Calculated properties

MS2 gives Li2TaNbO6 in C2 (remark: doubtful: it includes the strain energy of another functional's geometry) a formation energy of -2.61 eV per atom.